Simulation summary

formula, symmetry, case, functional, remark, hafnium-177 hyperfine interaction tensor eigenvalue closest to zero [MHz], ¹⁷⁷Hf A-tensor eigenvalue of intermediate magnitude [MHz], principal component of A(¹⁷⁷Hf) with the largest absolute value [MHz]
monoclinic hafnium dioxide, No. 14, "Ta-for-Hf substitution paired with a N-for-O substitution, charge -1, spin 1/2, on the O site with 4 Hf at a mean 2.20 Å, about C1 symmetry, nucleus: Hf with 7 O at 2.05 to 2.24 Å, 3.44 Å from the atom with the most spin", hybrid DFT (HSE06), hardly checked against measurements for such a metal; the isotropic part lacks core polarization, 18.4, 19.4, 19.7
ordered Hf0.5Zr0.5O2, No. 7, "Ta-for-Hf substitution paired with an Al-for-Zr substitution, polar orthorhombic phase, Hf and Zr in alternate (001) planes, charge +1, spin 1/2, about C1 symmetry, nucleus: Hf with 7 O at 2.01 to 2.32 Å, 2.32 Å from the atom with the most spin", hybrid DFT (HSE06), "hardly checked against measurements for such a metal; a lower, rearranged state exists; the isotropic part lacks core polarization", -10.6, -10.8, -11.3